1. 10^15.6 cm⁻³ Ta-doped WS$_{2}$ from growth at 900 °C and anion share 0: VASP (PBEsol) (remark: an upper limit) log10 of the compensating charge per cm³ 12